Calculated properties

crystal	space group	system	method	remark	result	observed
rhombohedral AlBi2O6Sc	#148	substitutional Pb impurity at the Bi site, 1 out of 8	DFT-PBEsol	-	substitutional energy 1.20 eV	-
CoAgSi4	R-3m	neutral Co-on-Si antisite (10-fold site), 24-atom cell, from the pure elements	DFT-PBE	doubtful: it includes the strain energy of another functional's geometry	energy of formation -0.33 eV	-
antifluorite Mg2Sn	#225	(111) slab, 15.7 Å thick film	DFT-PBEsol	doubtful: it includes the strain energy of another functional's geometry	surface energy γ 0.50 J/m2	-
trigonal MgO6Zn5	#157	-	MACE-MPA-0 (machine-learned potential)	-	formation energy from the elements -1.77 eV atom⁻¹	-
tetragonal AgCuIn4	#97	(100) slab, 10.3 Å thick film	DFT (r2SCAN)	-	calculated energy band gap 0.00 eV	-
monoclinic Mg4S3Te	#6	substitutional Br impurity at the Te site (site 2 of 2), 1 out of 4	DFT (r2SCAN)	-	lattice constant a 9.801 Å; cell parameter along the b axis 4.099 Å; c lattice constant 9.916 Å; average of the 4 shortest interatomic distances from the doping site 2.783 Å; ΔV/V (per-atom volumes) -0.807 %	-
rhombohedral Al2AsSb	#160	neutral Al-on-As antisite, vs. pure elements, 28 atoms/cell	PET-OMat-S (machine-learned potential)	-	energy of formation 2.87 eV	-
tetragonal O4SiTi	#82	-	DFT (r2SCAN)	-	calculated widest DOS gap near the Fermi level E_F 4.472 eV; calculated energy gap between occupied and unoccupied states 4.472 eV	-
GeSi3	Pmn21	(100) surface, 7.8 Å film, hydrogen-capped	HSE06@PBE	-	conduction band minimum below the vacuum level 2.81 eV	-
orthorhombic Ge2HfSi2Ti	#22	(110) slab, 4.4 Å thick film	DFT-PBE	-	surface energy γ 1.16 J/m2	-
Zr5AuSn3	P63/mcm	-	DFT-PBE	-	formation energy from the elements -0.60 eV atom⁻¹	-
monoclinic GeO4Sn	#14	(010) slab, 4.7 Å thick film	DFT-PBE	-	ionisation energy 8.15 eV	-
ZnAl	R-3m	(11-20) surface, 8.6 Å film	DFT-PBE	-	vacuum work function 4.00 eV	-
fluorite CdF2	-	(111) slab, 12.5 Å thick film	DFT-PBEsol	-	conduction band minimum below the vacuum level 5.18 eV	CdF2 (fluorite, Fm-3m): electron affinity = 4 eV (single crystal, photoemission yield)
trigonal Al2CaPbSi	#156	-	PET-OMAD-S (machine-learned potential)	-	bulk modulus 48 GPa	-
rhombohedral NbSTe	#160	-	PBE+D3(BJ)	-	lattice constant a 3.467 Å; c lattice constant 19.08 Å; density 6.336 g/cm3; avg. NN distance r_NN 2.576 Å; average distance from Nb to its 6 nearest neighbors 2.633 Å	-
hexagonal MgSc7	#187	-	r2SCAN+rVV10	doubtful	N(E) within ~0.4 eV of E_F 1.668 states/eV per atom	-
gamma′-Co3Ta	-	-	WC	doubtful: the average over energy may be far from the value at the Fermi level itself, and can even change the other way	N(E) within ~0.4 eV of E_F 1.050 states/eV per atom	-
rhombohedral CPtSiSn	#160	substitutional As impurity at the Sn site (3-fold site), 12.5% As doping	DFT (LDA)	-	N(E) within ~0.4 eV of E_F 0.251 states/eV per atom	-
Na2CuP	Cmcm	C substituting for P, 1 in 8	DFT-PBEsol	doubtful: the moment doesn't fit the electron count, so bands are partly filled on this k-mesh	net μ_spin per cell 0.889 μ_B; maximum atom-resolved spin moment 0.170 μ_B	-
hexagonal Co2Th	#191	-	DFT (LDA)	-	N(E) within ~0.4 eV of E_F 1.388 states/eV per atom	-
orthorhombic OSn	#31	-	PBE+D3(BJ)	-	calculated smallest valence-to-conduction band gap at the same k-point 1.873 eV	OSn (P4/nmm): smallest direct gap = 2.5 eV
rhombohedral InO4ScZn	#160	(11-20) slab, 8.6 Å thick film	DFT-PBE	-	surface energy γ 0.99 J/m2	-
BiSbSeTe2	-	2D sheet	DFT-PBEsol	-	ionisation energy 5.13 eV	-